According to HSE06 hybrid DFT, the gold nickel antimonide AuNiSb [F-43m] has an elastic constant C44 of 17.83 GPa, a Poisson's ratio (Hill average) of 0.427, a longitudinal speed of sound in a polycrystal of 3.580 km/s, a transverse speed of sound in a polycrystal of 1.274 km/s and an elastic Debye temperature of 164.1 K.

At the DFT-LDA level, Ca3AlN3 [P4/mmm] shows a density of states within about 0.2 eV of the Fermi level of 0.271 states/eV per atom.

At the r2SCAN meta-GGA level, Zr₅MoC₂N₄ [P-6m2] shows a phonon-limited resistivity at 300 K of 50 μΩ cm.

According to r2SCAN+D3(BJ), PoCl [C2/m] has a lattice constant a of 13.71 Å, a lattice constant b of 4.249 Å, a lattice constant c of 10.36 Å, a density of 6.561 g/cm³, a mean distance to the nearest neighbour of 2.746 Å and a β of the conventional cell of 124.9 °.

At the MACE-MPA-0 (machine-learned potential) level, LaYMn₂Os₂P₄ [C222] shows a shear modulus (Hill average) of 55.41 GPa, a Young's modulus (Hill average) of 143.2 GPa, a Poisson's ratio (Hill average) of 0.292, a longitudinal speed of sound in a polycrystal of 4.634 km/s, a transverse speed of sound in a polycrystal of 2.510 km/s and an elastic Debye temperature of 331.7 K.

According to DFT (PBEsol), In2Ga3N5 [Imm2] has a mean electron mass of 0.07 m_e.

According to DFT (PBEsol), the beryllium zinc cadmium selenide BeZn₂CdSe₄ [P-42m] has an elastic Debye temperature of 269.9 K.

According to r2SCAN meta-GGA, the hafnium molybdenum nitride Hf₂MoN₃ [Immm] has a volume of 11 Å³/atom.

According to r2SCAN meta-GGA, D019 Fe₃Ga (under biaxial strain of -1.6% in the (10-10) plane) has a net moment of 1.9 μB/atom.

According to DFT-LDA, the tantalum ruthenium vanadium nitride Ta₃RuVN₅ [P3m1] (remark: doubtful: it includes the strain energy of another functional's geometry) has an energy of formation of -1.3 eV/atom.

According to DFT (PBEsol), the lithium magnesium gold selenide LiMgAuSe₂ [Pccm] has a hole mass (harmonic mean over directions) of 0.561 m_e, a shear modulus (Hill average) of 11.59 GPa, a Young's modulus (Hill average) of 30.78 GPa, a Poisson's ratio (Hill average) of 0.328 and a longitudinal speed of sound in a polycrystal of 2.764 km/s.

At the r2SCAN meta-GGA level, HfNbCN [R3m] shows a resistivity times mean free path, ρλ (in the basal plane) of 7.663 10⁻¹⁶ Ω m² and a resistivity times mean free path, ρλ (along c) of 15.06 10⁻¹⁶ Ω m².